Relaxed structures from a DFT study of interstitial H near the interface of Al2O3 on As-terminated GaAs(001)

They can include metastable forms and reference structures, such as a clean host or a free molecule. Learned potentials proposed many of the starting structures, and made any amorphous part.

A periodic cell (Al56As56Ga48H4O78), relaxed in r2SCAN:
242
Lattice="11.3358 0 0 0 11.3358 0 -0.0883 -0.3394 31.3893" pbc="T T T"
As 3.671 3.517 0.21
As 1.147 6.54 0.247
As 7.603 7.359 0.209
As 0.866 0.385 0.344
H 0.073 5.491 0.476
As 10.321 9.995 0.54
As 4.838 10.148 0.81
As 6.57 0.581 0.954
Ga 8.592 5.313 1.349
Ga 11.137 2.494 1.534
Ga 5.388 2.684 1.742
Ga 2.719 5.255 1.655
Ga 0.053 8.085 1.795
Ga 5.946 8.173 1.842
Ga 2.737 11.041 1.898
Ga 8.595 10.916 2.078
As 7.086 3.992 2.973
As 4.265 6.729 3.007
As 1.306 3.831 3.095
As 9.858 6.68 3.096
As 4.127 1.181 3.282
As 9.945 1.169 3.264
As 1.448 9.486 3.252
As 7.161 9.521 3.45
Ga 5.66 5.327 4.484
Ga 11.285 5.284 4.527
Ga 8.422 2.581 4.552
Ga 2.896 8.069 4.592
Ga 0.008 10.979 4.622
Ga 2.702 2.555 4.666
Ga 8.567 8.029 4.712
Ga 5.611 11.034 4.652
As 7.061 1.123 6.006
As 9.867 3.926 6.013
As 4.226 3.956 5.981
As 1.409 6.678 5.971
As 7.037 6.676 6.038
As 9.946 9.549 6.044
As 4.226 9.556 6.029
As 1.378 1.059 6.071
Ga 5.623 2.523 7.416
Ga 11.271 2.48 7.443
Ga 2.815 5.322 7.448
Ga 0.031 8.121 7.424
Ga 5.655 8.151 7.442
Ga 8.484 10.992 7.418
Ga 8.462 5.298 7.47
Ga 2.811 10.973 7.469
As 4.24 1.084 8.847
As 1.382 3.888 8.85
As 9.906 6.737 8.838
As 7.073 9.574 8.849
As 9.878 1.06 8.872
As 7.039 3.892 8.877
As 4.224 6.751 8.866
As 1.401 9.536 8.87
Ga 2.807 2.479 10.279
Ga 8.455 2.475 10.294
Ga 5.644 5.34 10.284
Ga 11.295 5.306 10.268
Ga 2.813 8.146 10.311
Ga 8.491 8.145 10.27
Ga 11.296 10.941 10.273
Ga 5.668 11.014 10.271
As 1.389 1.024 11.66
As 7.083 1.056 11.738
As 4.225 3.931 11.687
As 9.838 3.934 11.694
As 1.382 6.698 11.7
As 7.086 6.731 11.711
As 9.868 9.548 11.722
As 4.241 9.602 11.676
Ga 11.246 2.436 12.999
Ga 5.683 2.553 13.092
Ga 11.261 8.073 13.106
Ga 5.684 8.209 13.067
Ga 2.831 10.995 13.128
Ga 2.794 5.3 13.153
Ga 8.446 5.318 13.228
Ga 8.486 10.965 13.205
As 1.344 3.758 14.427
As 9.946 1.079 14.534
As 4.256 1.177 14.475
As 4.287 6.804 14.485
As 1.377 9.488 14.454
As 7.031 9.53 14.614
As 7.031 3.876 14.67
As 9.904 6.713 14.659
Ga 11.216 5.019 15.914
Ga 2.823 8.164 15.911
Ga 0.108 10.97 15.907
Ga 5.65 11.121 15.909
Ga 2.793 2.486 15.976
Ga 5.482 5.298 16.011
Ga 8.526 2.417 16.078
Ga 8.538 8.208 16.118
As 1.915 6.052 17
As 9.575 10.133 17.147
As 3.686 10.195 17.163
As 1.846 0.617 17.4
As 3.696 4.328 17.427
As 10.107 3.568 17.513
As 7.052 6.665 17.485
As 7.027 1.016 17.551
H 5.934 2.104 17.728
H 1.448 6.301 18.415
Al 8.674 5.177 18.619
Al 10.033 9.837 19.421
Al 4.23 10.285 19.509
O 9.746 6.072 19.691
Al 6.38 7.397 19.684
O 10.893 8.32 19.951
O 5.065 8.757 20.017
O 5.3 0.302 20.129
O 8.394 10.152 20.115
O 8.159 4.332 20.209
O 2.204 7.478 20.231
O 2.573 10.312 20.226
Al 7.251 0.148 20.273
O 2.731 1.961 20.376
O 5.09 6.275 20.362
Al 1.176 9.06 20.412
O 0.055 10.646 20.435
Al 1.467 0.56 20.483
O 5.462 3.25 20.529
O 8.229 1.611 20.605
Al 4.446 1.791 20.687
O 0.252 1.954 20.661
O 0.353 4.615 20.675
Al 3.919 7.566 20.668
O 7.763 7.736 20.721
O 2.834 4.665 20.827
Al 1.547 5.899 20.837
Al 7.224 3.074 20.92
Al 9.884 4.733 20.945
Al 9.6 7.393 20.905
Al 1.535 3.261 21.003
Al 4.589 4.753 21.167
Al 9.968 1.647 21.322
Al 7.879 9.232 21.784
O 9.663 3.249 22.109
O 9.6 8.899 22.12
O 7.198 10.908 22.129
O 9.763 6.037 22.173
O 1.05 9.044 22.192
O 1.73 0.6 22.368
O 3.739 7.775 22.397
Al 10.92 10.111 22.418
O 10.117 0.386 22.531
O 4.44 1.602 22.461
O 1.352 6.37 22.558
O 6.984 2.828 22.709
O 4.853 4.885 22.839
O 1.49 3.434 22.948
Al 3.342 0.337 23.093
Al 2.075 7.932 23.057
O 6.709 8.482 23.062
O 4.166 10.235 23.105
Al 4.98 8.777 23.202
Al 8.579 3.024 23.494
Al 5.571 2.237 23.644
Al 1.333 1.807 23.666
Al 7.584 0.111 23.77
Al 1.359 5.061 23.763
Al 9.605 5.889 23.903
O 11.202 10.302 24.219
O 8.619 1.495 24.285
O 8.58 4.475 24.432
O 8.807 7.369 24.354
Al 10.06 0.386 24.605
O 6.092 0.704 24.566
O 2.743 1.124 24.571
Al 4.693 5.05 24.566
O 2.797 5.607 24.638
O 8.702 10.362 24.602
O -0.058 1.796 24.695
O 11.148 5.371 24.692
Al 6.852 7.58 24.676
O 2.093 8.563 24.719
O 5.014 3.266 24.898
O 5.015 8.156 24.86
O 6.382 5.893 25.012
Al 9.173 8.807 25.32
Al 0.786 9.573 25.482
Al 3.611 8.797 25.726
Al 7.604 4.94 25.897
Al 5.54 0.058 26.144
O 7.575 8.476 26.09
O 4.08 10.445 26.074
Al 2.763 0.584 26.282
O 10.738 8.703 26.322
Al 2.81 5.915 26.427
O 10.191 0.507 26.526
Al 11.238 1.992 26.507
O 4.271 4.986 26.455
Al 10.826 5.17 26.549
O 1.625 10.604 26.537
O 9.044 5.806 26.591
Al 4.867 3.335 26.702
O 1.679 2.02 26.845
O 4.535 1.399 26.861
O 6.673 3.797 26.938
O 10.495 3.507 27.026
O 1.205 5.518 26.975
O 3.236 7.6 26.952
O 6.732 10.659 27.207
Al 7.163 8.798 27.741
Al 11.098 8.563 28.145
Al 10.28 0.198 28.283
O 7.2 7.022 28.255
O 4.014 3.171 28.391
Al 8.865 6.221 28.363
O 11.141 1.684 28.649
Al 1.526 2.313 28.621
O 10.599 5.65 28.567
Al 6.929 3.658 28.728
O 1.118 7.589 28.654
Al 2.977 7.706 28.743
O 9.424 8.201 28.698
O 0.107 10.224 28.722
Al 4.464 1.443 28.773
Al 6.935 0.061 28.882
O 6.442 1.907 28.898
O 8.48 4.461 28.884
Al 1.097 5.712 28.882
O 2.621 0.923 29.02
Al 10.365 3.774 29.007
O 2.964 5.855 29.029
O 8.785 -0.248 29.093
O 5.11 -0.154 29.212
O 0.963 3.886 29.172
O 4.785 7.847 29.308
O 5.745 4.927 29.389
O 2.912 9.453 29.351
O 7.012 9.469 29.408
Al 1.702 10.744 29.476
Al 4.017 4.496 29.594
Al 6.128 6.666 29.629
Al 4.674 9.584 29.836
Al 8.747 9.36 29.979
H 6.916 0.422 30.895
As 9.482 3.144 31.357

A periodic cell (Al112As112Ga96H9O156, charge +1), relaxed in HSE06:
485
Lattice="11.3358 11.3358 0 -11.3358 11.3358 0 -0.0883 -0.3394 31.3893" pbc="T T T"
As -1.709 3.483 0.042
As -1.707 14.809 0.012
As 1.109 6.508 0.246
As -7.7 14.84 0.249
As 1.114 17.851 0.247
As -3.791 7.342 0.298
As 3.628 14.868 0.259
As -3.771 18.678 0.315
As -10.466 11.75 0.378
As 0.869 11.753 0.383
H 0.039 5.456 0.497
As -1.003 10.033 0.546
H 0.045 16.799 0.5
As -1.004 21.368 0.55
As -6.473 10.162 0.73
As 4.868 10.163 0.736
As -4.763 11.925 0.903
As 6.571 11.933 0.912
Ga -2.758 5.304 1.395
Ga -2.741 16.625 1.389
Ga -0.172 2.539 1.63
Ga -0.171 13.881 1.618
Ga 2.714 5.276 1.675
Ga -5.94 14.013 1.748
Ga 5.383 14.027 1.744
Ga 2.712 16.623 1.686
Ga 0.045 8.075 1.791
Ga 0.048 19.408 1.794
Ga -5.438 8.186 1.872
Ga 5.9 8.189 1.878
Ga -8.576 11.029 1.876
Ga 2.762 11.031 1.879
Ga -2.752 10.945 2.073
Ga 8.581 10.949 2.074
As 4.239 6.744 3.034
As -4.257 15.321 2.989
As 7.073 15.324 2.993
As 4.238 18.087 3.042
As 1.331 3.864 3.145
As -1.487 6.691 3.109
As 1.326 15.203 3.145
As -1.485 18.024 3.11
As 1.447 9.49 3.235
As 1.446 20.827 3.238
As -7.207 12.512 3.273
As -1.397 12.512 3.284
As 4.13 12.515 3.274
As 9.937 12.509 3.292
As -4.189 9.547 3.444
As 7.15 9.547 3.449
Ga -5.683 16.672 4.498
Ga 5.65 16.674 4.502
Ga -0.059 5.306 4.561
Ga 2.873 8.078 4.615
Ga 0.005 10.98 4.625
Ga -2.927 13.917 4.578
Ga 8.406 13.921 4.577
Ga -0.059 16.64 4.565
Ga 2.872 19.418 4.62
Ga 0.006 22.314 4.629
Ga -2.779 8.054 4.715
Ga -5.728 11.048 4.658
Ga 5.607 11.049 4.659
Ga -8.619 13.886 4.686
Ga 2.713 13.887 4.684
Ga -2.778 19.386 4.716
As -1.48 3.936 6.028
As -4.303 6.693 6.043
As 1.398 6.694 6
As -7.118 9.572 6.037
As 4.217 9.569 6.034
As -4.285 12.464 6.028
As 7.05 12.465 6.029
As -7.107 15.296 5.997
As -1.481 15.27 6.03
As 4.226 15.296 5.997
As -4.303 18.027 6.043
As 1.398 18.03 6.002
As -1.396 9.559 6.054
As -9.962 12.399 6.079
As 1.373 12.399 6.078
As -1.395 20.892 6.057
Ga 0.019 8.135 7.448
Ga -2.856 11.001 7.433
Ga 8.479 11.001 7.433
Ga -5.714 13.869 7.441
Ga 5.621 13.87 7.441
Ga -0.07 2.49 7.454
Ga -2.88 5.314 7.485
Ga 2.811 5.327 7.465
Ga -5.69 8.164 7.452
Ga 5.645 8.163 7.451
Ga -8.528 10.984 7.484
Ga 2.807 10.983 7.482
Ga -0.07 13.824 7.455
Ga -2.881 16.648 7.486
Ga 2.811 16.663 7.467
Ga 0.019 19.47 7.45
As 1.377 3.896 8.865
As -1.438 6.748 8.858
As 4.22 6.762 8.879
As 1.396 9.55 8.886
As -4.27 9.583 8.863
As 7.065 9.583 8.862
As -7.101 12.43 8.865
As -1.463 12.407 8.887
As 4.233 12.429 8.863
As 9.873 12.408 8.887
As -4.298 15.24 8.896
As 1.377 15.231 8.865
As 7.038 15.241 8.895
As -1.438 18.083 8.859
As 4.221 18.098 8.88
As 1.397 20.886 8.887
Ga -0.046 5.316 10.285
Ga -2.854 8.156 10.288
Ga 2.806 8.158 10.326
Ga -5.672 11.025 10.288
Ga -0.043 10.956 10.289
Ga 5.663 11.026 10.288
Ga -8.533 13.825 10.296
Ga -2.883 13.822 10.314
Ga 2.803 13.825 10.297
Ga 8.453 13.823 10.314
Ga -5.695 16.688 10.299
Ga -0.045 16.65 10.286
Ga 5.642 16.689 10.3
Ga -2.854 19.492 10.287
Ga 2.808 19.494 10.326
Ga -0.042 22.293 10.289
As -1.501 3.949 11.716
As -4.252 6.738 11.731
As 1.379 6.708 11.717
As -7.101 9.614 11.693
As -1.475 9.564 11.735
As 4.232 9.615 11.692
As -9.95 12.374 11.68
As 1.384 12.372 11.68
As -7.112 15.276 11.701
As -1.501 15.283 11.715
As 4.225 15.275 11.702
As 1.381 18.043 11.716
As -4.253 18.075 11.729
As -1.474 20.901 11.734
As -4.258 12.402 11.758
As 7.078 12.404 11.757
Ga -0.09 2.452 13.02
Ga -0.093 13.785 13.02
Ga -0.086 8.086 13.114
Ga -5.653 8.221 13.079
Ga 5.681 8.223 13.075
Ga -8.506 11.012 13.145
Ga 2.827 11.011 13.146
Ga -5.656 13.903 13.113
Ga 5.68 13.903 13.114
Ga -0.082 19.422 13.111
Ga 2.797 5.31 13.162
Ga -2.852 10.979 13.223
Ga 8.485 10.981 13.221
Ga 2.797 16.646 13.164
Ga -2.895 16.663 13.248
Ga -2.895 5.328 13.252
As 1.357 3.771 14.445
As 1.354 15.106 14.443
As 4.288 6.811 14.491
As 1.366 9.502 14.462
As -7.088 12.528 14.5
As 4.246 12.528 14.499
As 4.29 18.145 14.495
As 1.371 20.837 14.46
As -4.307 9.543 14.629
As 7.028 9.545 14.624
As -1.393 12.427 14.557
As 9.946 12.428 14.556
As -1.438 6.73 14.677
As -4.303 15.22 14.695
As 7.033 15.22 14.699
As -1.436 18.064 14.669
Ga -0.116 5.036 15.915
Ga 2.818 8.17 15.898
Ga 0.097 10.97 15.923
Ga -5.685 11.132 15.921
Ga 5.647 11.13 15.918
Ga -0.119 16.37 15.913
Ga 2.821 19.507 15.901
Ga 0.101 22.305 15.918
Ga -8.547 13.834 16.007
Ga 2.786 13.835 16.005
Ga 5.483 16.65 16.029
Ga -5.851 16.653 16.02
Ga -2.805 8.227 16.136
Ga -2.806 13.764 16.109
Ga 8.535 13.766 16.108
Ga -2.8 19.562 16.122
As 1.928 6.064 17.004
As 1.923 17.401 16.998
As 3.668 10.2 17.146
As 9.537 10.177 17.145
As -7.661 10.2 17.152
As -1.801 10.179 17.158
As 3.686 4.366 17.44
As -9.476 11.929 17.413
As 1.856 11.932 17.411
As 3.678 15.702 17.441
As -1.204 3.589 17.526
As -4.282 6.677 17.516
As -1.211 14.925 17.524
As -4.279 18.017 17.501
As 7.032 12.347 17.57
As -4.307 12.351 17.576
H -5.403 13.43 17.77
H 5.937 13.426 17.774
H 1.472 6.337 18.42
H 1.462 17.674 18.412
Al -2.631 5.21 18.597
Al -2.643 16.54 18.594
Al -1.311 9.843 19.419
Al -1.304 21.174 19.403
Al -7.106 10.247 19.493
Al 4.219 10.259 19.484
O -1.596 6.113 19.706
Al -4.943 7.383 19.731
Al 6.39 7.403 19.704
O -1.61 17.448 19.7
O -0.445 8.336 19.962
O -6.28 8.716 20.008
O 5.052 8.733 20.009
O -0.447 19.666 19.956
O -2.936 10.133 20.14
O 8.407 10.134 20.122
O -6.041 11.604 20.107
O 5.285 11.614 20.085
O -3.151 4.343 20.164
O -8.767 10.292 20.184
O 2.562 10.299 20.19
Al 7.267 11.471 20.237
O -3.159 15.674 20.168
O 2.224 18.815 20.247
O 2.223 7.483 20.268
Al -4.073 11.467 20.269
O -8.607 13.313 20.275
O 2.718 13.321 20.28
O 5.117 6.259 20.413
Al 1.176 9.073 20.404
O 0.05 10.652 20.437
Al -9.858 11.894 20.393
Al 1.472 11.904 20.417
O -5.851 14.555 20.41
O 5.473 14.573 20.426
Al 1.18 20.401 20.396
O 0.057 21.982 20.414
O -6.215 6.248 20.465
O 0.262 1.955 20.609
O 0.362 4.63 20.649
O -3.082 12.934 20.582
O 8.257 12.939 20.559
Al -6.895 13.11 20.585
Al 4.435 13.12 20.572
O 0.252 13.294 20.617
O 0.35 15.964 20.635
Al -7.402 7.543 20.703
Al 3.94 7.551 20.699
O 2.844 4.664 20.799
Al 1.559 5.896 20.816
O -3.595 7.746 20.8
O 7.729 7.752 20.79
Al -4.088 14.398 20.83
Al 7.245 14.403 20.809
O 2.835 16.009 20.821
Al 1.545 17.236 20.802
Al 1.534 3.255 20.937
Al -1.448 4.76 20.929
Al -1.749 7.423 20.925
Al -1.456 16.096 20.924
Al -1.756 18.759 20.916
Al 1.524 14.598 20.951
Al 4.6 4.685 21.052
Al 4.586 16.021 21.133
Al -1.354 1.66 21.279
Al -1.354 12.994 21.296
Al 7.869 9.257 21.832
Al -3.465 9.249 21.855
O -1.638 3.266 22.064
O -4.138 10.929 22.129
O 7.187 10.926 22.096
O -1.652 14.605 22.071
O -1.742 20.237 22.145
O -1.576 6.059 22.183
O -1.736 8.906 22.153
O 1.053 9.045 22.181
O -1.6 17.396 22.176
O 1.053 20.381 22.17
O -9.565 11.941 22.278
O 1.766 11.959 22.295
O 4.41 13.01 22.344
O -7.571 7.729 22.437
O 3.786 7.702 22.443
Al -0.412 10.127 22.384
O -6.943 13.032 22.362
Al -0.41 21.454 22.37
O 1.389 6.343 22.55
O -1.193 11.746 22.518
O 10.142 11.736 22.491
O 1.328 17.7 22.52
O -4.341 14.236 22.615
O 7.01 14.246 22.586
O -6.449 15.892 22.77
O 1.496 3.43 22.897
O 1.467 14.779 22.899
O 4.839 15.841 22.852
Al 2.088 7.924 23.005
O -7.177 10.248 22.995
O 4.044 10.204 23.047
Al -7.943 11.714 23.017
Al 3.394 11.731 23.027
Al 2.072 19.247 23.011
O -4.648 8.525 23.169
O 6.673 8.544 23.167
Al -6.388 8.803 23.266
Al 4.935 8.812 23.277
Al -2.768 3.063 23.406
Al 5.446 13.951 23.431
Al -2.769 14.398 23.418
Al -5.894 13.909 23.475
Al 1.339 1.781 23.556
Al 1.341 13.137 23.579
Al 1.33 5.027 23.72
Al 7.51 11.566 23.721
Al 1.309 16.393 23.711
Al -3.816 11.575 23.75
Al -1.782 5.931 23.905
Al -1.794 17.276 23.897
O -0.14 10.311 24.194
O -2.695 12.894 24.246
O 8.636 12.884 24.215
O -0.147 21.653 24.181
O -2.83 4.507 24.362
Al 4.659 5.112 24.419
O -5.315 12.313 24.395
O 6.019 12.268 24.357
O -2.855 15.855 24.356
O -2.567 7.389 24.461
O 8.647 10.419 24.545
Al -1.284 11.745 24.541
Al 10.038 11.738 24.507
O -8.603 12.461 24.494
O 2.751 12.49 24.498
O -2.6 18.725 24.459
O -0.04 1.789 24.592
O 2.83 5.508 24.644
O -2.683 10.427 24.569
O -0.027 13.126 24.631
Al 4.608 16.384 24.585
O 2.765 16.929 24.589
O -0.212 5.358 24.661
O 2.042 8.387 24.697
O -0.241 16.706 24.658
O 2.061 19.817 24.666
Al -4.584 7.662 24.811
Al 6.757 7.692 24.805
O -6.399 8.233 24.935
O 4.921 8.227 24.944
O -6.479 14.743 24.936
O 4.987 14.657 24.949
O -5.042 5.931 25.007
O -5.069 17.279 25.013
Al -2.212 8.894 25.329
Al -2.213 20.235 25.323
Al 0.777 9.486 25.384
Al 0.775 20.85 25.387
Al -3.833 4.89 25.822
Al -7.846 8.986 25.789
Al 3.479 9.046 25.799
Al -3.818 16.244 25.821
O -7.1 10.584 25.958
O 4.283 10.611 25.97
Al -5.732 11.671 26.005
Al 5.638 11.721 25.999
Al -8.499 11.865 26.177
Al 2.881 11.887 26.173
Al 2.675 6.135 26.333
O -3.754 8.521 26.255
O 7.576 8.531 26.255
O -0.602 8.742 26.295
O 1.959 10.315 26.326
O -0.611 20.084 26.282
Al -0.032 1.979 26.361
O -9.441 10.346 26.386
Al -0.009 13.307 26.414
Al 2.743 17.36 26.376
Al -0.516 5.114 26.503
O -1.027 11.842 26.513
O 10.298 11.853 26.5
O 4.162 16.371 26.474
Al -0.506 16.455 26.5
O 4.211 5.18 26.623
O -2.343 5.611 26.595
O -2.349 16.955 26.602
Al -6.587 14.667 26.713
Al 4.753 14.726 26.722
O 1.688 1.858 26.82
O -6.879 12.842 26.811
O 4.478 12.865 26.834
O 1.722 13.186 26.821
O 1.15 5.616 26.949
O -4.355 11.384 26.931
O 7.007 11.41 26.937
O -4.816 15.207 26.932
O -0.707 3.456 26.965
O 3.196 7.708 26.976
O -0.713 14.797 26.972
O 6.57 15.178 26.963
O 1.149 16.944 26.957
O 3.172 19.013 26.955
H 4.811 5.653 27.211
Al -3.618 8.412 27.981
Al 7.722 8.417 27.981
Al -0.219 8.689 28.112
Al -0.215 20.026 28.101
Al -0.998 11.645 28.282
Al 10.321 11.644 28.268
Al -2.503 5.662 28.37
O -7.499 14.527 28.366
O 3.766 14.493 28.415
Al -2.504 17.001 28.383
O -3.907 6.746 28.481
O -3.921 18.086 28.472
Al 1.636 2.317 28.57
O -0.776 5.519 28.619
O -1.927 8.611 28.619
Al -4.392 11.471 28.645
Al 6.95 11.478 28.649
Al 1.759 13.7 28.558
O -0.78 16.847 28.628
O -1.925 19.941 28.614
O 1.051 7.621 28.669
O 0.217 10.342 28.654
Al -6.892 12.75 28.741
Al 4.461 12.741 28.742
O -0.11 13.102 28.709
Al -4.544 14.93 28.726
Al 6.821 14.918 28.735
O 1.046 18.961 28.67
Al 2.968 19.051 28.747
O 0.197 21.681 28.658
O -0.157 1.765 28.75
Al 2.956 7.724 28.778
O -2.843 4.033 28.876
Al 1.055 5.738 28.909
O -2.89 15.385 28.868
Al 1.059 17.081 28.892
O -6.197 11.115 28.995
O 5.154 11.106 28.996
O -5.099 13.282 28.959
O 6.245 13.277 28.988
Al -0.755 14.868 29.05
Al -0.809 3.543 29.073
O 1.068 3.89 29.125
O 2.921 5.906 29.068
O -2.529 11.347 29.112
O 8.803 11.342 29.115
O -8.677 12.247 29.057
O 2.682 12.229 29.068
O 1.083 15.233 29.127
O 2.921 17.242 29.06
O -4.23 9.543 29.209
O 7.109 9.532 29.218
O -6.492 7.802 29.279
O 4.843 7.798 29.284
O -5.692 16.251 29.347
O -8.389 9.439 29.361
O 2.948 9.439 29.382
O 5.671 16.206 29.392
Al 3.899 4.487 29.639
Al -9.582 10.749 29.556
Al 1.76 10.761 29.569
Al 3.913 15.833 29.624
Al -5.226 6.585 29.732
Al -6.576 9.556 29.73
Al 4.768 9.558 29.737
Al 6.126 6.607 29.765
Al -2.546 9.726 29.963
Al 8.796 9.722 29.963
H -4.48 11.774 30.835
H 6.864 11.762 30.845
